According to SG4, NiAs-type PtSn (P63/mmc) (-0.75% biaxial strain in the (0001) plane) (remark: without LO-TO splitting) has a highest zone-center phonon frequency of 192 cm-1. According to r2SCAN-L, ZnAuPd (No. 107) has a formation energy of -0.33 eV/atom. At the DFT-LDA level, ordered Cd0.6Zn0.4S0.2Te0.8 (No. 8) shows a theoretical band gap of 0.49 eV. According to GGA-PBEsol, open-framework Si (Si24) (Cmcm) (-1% biaxial strain in the (010) plane) has an energy relative to the unstrained cell of 2.387 meV/atom and a mean in-plane stress, positive in tension of -1.748 GPa.